DFT results

Within hybrid DFT (HSE06), W on Si's site in 3C-SiC (F-43m) (3C polytype, charge 0, spin 1, about Td symmetry) is found to have a total spin-up minus spin-down population of the C atoms of 0.27 electrons, a total spin-up minus spin-down population of the Si atoms of 0.31 electrons and a total spin-up minus spin-down population of the W atoms of 1.42 electrons.
Os on C's site in C (Fd-3m) (charge -1, spin 1/2, about C3v symmetry) was studied in r²SCAN on HSE06 geometries, where its total spin-up minus spin-down population of the C atoms equals 0.77 electrons and its total spin-up minus spin-down population of the Os atoms equals 0.23 electrons.